Simulation summary

Within DFT (r2SCAN), Mg2CaSr3Ba2Si4O16 [P3m1] (remark: has imaginary modes) is found to have a most imaginary phonon frequency of -136 cm-1, a highest phonon frequency of 1083 cm-1 and a highest longitudinal phonon frequency at gamma of 1083 cm-1. WScSr2O6 [R-3] was studied in r2SCAN+U (remark: without LO-TO splitting), where its highest zone-center phonon equals 825 cm-1. Within DFT (r2SCAN), antiperovskite SnMn3N is found to have a mean phonon frequency (Mn) of 181 cm-1, a mean phonon frequency (Sn) of 126 cm-1 and a mean phonon frequency (N) of 446 cm-1. hexagonal GaP was studied in DFT (r2SCAN) (remark: signs depend on the cell's orientation), where its Pockels coefficient (r33) equals -1.89 pm/V, its Pockels coefficient (r13) equals 0.62 pm/V and its Pockels coefficient (r51) equals 0.57 pm/V. AgMgCa [Pnma] was studied in DFT (r2SCAN), where its rms displacement along one axis at 298 K (Ca) equals 0.119 Å, its rms displacement along one axis at 298 K (Mg) equals 0.120 Å and its rms displacement along one axis at 298 K (Ag) equals 0.122 Å. Within DFT (r2SCAN), Ba3GeO5 [P-43m] is found to have a highest polar longitudinal frequency of 742 cm-1. Within DFT (r2SCAN), ScSrAsH2 [Cmcm] (at T = 300 K) is found to have a lattice thermal conductivity within one 100 nm grain (a) of 9.9 W/(m K), a lattice thermal conductivity within one 100 nm grain (b) of 4.3 W/(m K) and a lattice thermal conductivity within one 100 nm grain (c) of 7.6 W/(m K). Within PBEsol+U, NbCs2F6 [C2/m] is found to have an electronic permittivity of 2.41, an ionic permittivity of 6.25, a refractive index of 1.55, a birefringence of 0.028, a reflectance below the gap of 0.047 and an electronic polarisability of 13.1 Å³ per formula unit. Within r2SCAN+rVV10, CrVS4 [P-6m2] is found to have a mean phonon frequency of 279 cm-1, a Debye temperature of the mean phonon frequency of 536 K, a widest phonon gap of 0 cm-1, a zero point energy of 51.9 meV/atom and an isochoric specific heat at 298 K of 0.551 J/(g K). Within r2SCAN+rVV10, TlAgI2 [I4/mcm] is found to have a rms displacement at 298 K (Tl, c) of 0.177 Å, a rms displacement at 298 K (Tl, perpendicular to c) of 0.206 Å, a rms displacement at 298 K (Ag, c) of 0.163 Å, a rms displacement at 298 K (Ag, perpendicular to c) of 0.232 Å, a rms displacement at 298 K (I, c) of 0.158 Å and a rms displacement at 298 K (I, perpendicular to c) of 0.153 Å. Within HSE06 with spin–orbit coupling, α-Sn is found to have a undoped Seebeck coefficient (300 K) of -141 μV/K, a undoped Seebeck coefficient (600 K) of -134 μV/K and a undoped Seebeck coefficient (900 K) of -121 μV/K. Within HSE06 with spin–orbit coupling, conduction-band electrons in SnSrO3 [Imma] is found to have a Seebeck coefficient at 300 K (doping 1e+18 per cm³) of -346 μV/K, a Seebeck coefficient at 300 K (doping 1e+19 per cm³) of -161 μV/K and a Seebeck coefficient at 300 K (doping 1e+20 per cm³) of -45 μV/K. Within r2SCAN with spin–orbit coupling, free holes in HgGeSe [Pmn21] (remark: The undoped crystal's own electrons and holes change the coefficient by 10 μV/K or more up to 10¹⁹ per cm³ at 600 K and up to 10²⁰ at 900 K, and the second set's often at heavier doping and lower temperature too. Those values, of which some even have their sign reversed, hang on the gap, and on giving electrons and holes the same relaxation time. r2SCAN usually makes a gap too narrow. HSE06 gives these bands a gap of 0.45 eV) is found to have a highest power factor over relaxation time (300 K) of 14 ×10¹⁰ W/(m K² s), a highest power factor over relaxation time (600 K) of 37 ×10¹⁰ W/(m K² s) and a highest power factor over relaxation time (900 K) of 66 ×10¹⁰ W/(m K² s). CuBa2F7 [C2/c] was studied in DFT (r2SCAN), where its hole Frohlich coupling equals 25.7 and its mean longitudinal polar phonon equals 29 meV. CuC10N4H4S4Cl2 [P-1] was studied in hybrid DFT (HSE06), where its electronic permittivity equals 4.02, its refractive index equals 2.01, its birefringence equals 0.697, its reflectance below the gap equals 0.112 and its electronic polarisability equals 39.9 Å³ per formula unit. YFeW2O8 [P-1] (at 300 K) was studied in r2SCAN+U, where its lattice thermal conductivity within one 100 nm grain (a) equals 2.8 W/(m K), its lattice thermal conductivity within one 100 nm grain (b) equals 1.8 W/(m K) and its lattice thermal conductivity within one 100 nm grain (c) equals 1.9 W/(m K). C4H11GaN2S2 [P21/c] was studied in r2SCAN+rVV10, where its highest phonon frequency equals 3337 cm-1, its highest longitudinal phonon frequency at gamma equals 3337 cm-1, its mean phonon frequency equals 1218 cm-1, its Debye temperature of the mean phonon frequency equals 2337 K, its widest phonon gap equals 867 cm-1 and its zero point energy equals 226.6 meV/atom. Within DFT (r2SCAN), Sc2Gd2BaO7 [P42/mnm] is found to have a rms displacement at 298 K (O, c) of 0.086 Å and a rms displacement at 298 K (O, perpendicular to c) of 0.084 Å. Free holes in Ga2Se3 [I41md] was studied in HSE06 with spin–orbit coupling, where its Seebeck coefficient at 300 K (doping 1e+18 per cm³) equals 438 μV/K, its Seebeck coefficient at 300 K (doping 1e+19 per cm³) equals 250 μV/K, its Seebeck coefficient at 300 K (doping 1e+20 per cm³) equals 117 μV/K and its Seebeck coefficient at 300 K (doping 1e+21 per cm³) equals 52 μV/K. Free holes in HgMg2Te3 [Cc] was studied in HSE06 with spin–orbit coupling, where its Seebeck coefficient at 300 K (doping 1e+18 per cm³) equals 506 μV/K, its Seebeck coefficient at 300 K (doping 1e+19 per cm³) equals 311 μV/K, its Seebeck coefficient at 300 K (doping 1e+20 per cm³) equals 138 μV/K and its Seebeck coefficient at 300 K (doping 1e+21 per cm³) equals 41 μV/K. Within HSE06 with spin–orbit coupling, conduction-band electrons in Bi3Sr5F [I4/mcm] is found to have a Seebeck coefficient at 900 K (doping 1e+18 per cm³) of 6 μV/K, a Seebeck coefficient at 900 K (doping 1e+19 per cm³) of -78 μV/K and a Seebeck coefficient at 900 K (doping 1e+20 per cm³) of -158 μV/K. KNaSe [Pnma] was studied in r2SCAN+rVV10, where its mean phonon frequency (K) equals 112 cm-1, its mean phonon frequency (Na) equals 165 cm-1 and its mean phonon frequency (Se) equals 103 cm-1. The Sb 3d core level of tetradymite-type Sb2Te2Se [R-3m] (reference: antimony, in space group 166) was studied in DFT (r2SCAN), where its binding energy from the valence band top equals 528.83 eV, its binding energy shift equals 0.63 eV, its initial state part of the shift equals 0.31 eV and its screening part of the shift equals 0.32 eV. Ga2Mn2Se5 [P-3m1] (at T = 300 K) was studied in r2SCAN+rVV10, where its frequency below which heat is carried (50%) equals 44 cm-1 and its frequency below which heat is carried (90%) equals 97 cm-1. Within r2SCAN+U, RhFe3Zn2O8 [R-3m] is found to have a volume of 10.8 Å³/atom. MnLa2O2Se2 [Cmc21] was studied in DFT (r2SCAN), where its rms displacement at 298 K (O, a) equals 0.082 Å, its rms displacement at 298 K (O, b) equals 0.092 Å, its rms displacement at 298 K (O, c) equals 0.086 Å, its rms displacement at 298 K (Se, a) equals 0.099 Å, its rms displacement at 298 K (Se, b) equals 0.096 Å and its rms displacement at 298 K (Se, c) equals 0.104 Å. Within DFT (r2SCAN), Ru2ScSr6O12 [C2/m] is found to have a formation energy of -2.68 eV/atom. Within r2SCAN and r2SCAN+rVV10, NiGeSe3 [C2/m] is found to have a highest polar longitudinal frequency of 316 cm-1. Within DFT (r2SCAN), wurtzite MgTe [P63mc] is found to have a powder d of 5.25 pm/V, a largest d with pump and harmonic polarised alike of 9.35 pm/V and a Miller ratio of 0.085 pm/V. Within r2SCAN+rVV10, Pb2CdO2Br2 [C2/m] is found to have a highest phonon frequency of 502 cm-1, a highest longitudinal phonon frequency at gamma of 502 cm-1, a mean phonon frequency of 170 cm-1, a Debye temperature of the mean phonon frequency of 326 K, a widest phonon gap of 98 cm-1 and a zero point energy of 31.6 meV/atom. ZnMnO5P [C2/c] was studied in r2SCAN+U and HSE06, where its highest polar longitudinal frequency equals 1142 cm-1. hexagonal perovskite Nb4Ba5O15 was studied in DFT (r2SCAN), where its rms displacement along one axis at 0 K (Ba) equals 0.036 Å, its rms displacement along one axis at 0 K (Nb) equals 0.032 Å and its rms displacement along one axis at 0 K (O) equals 0.060 Å.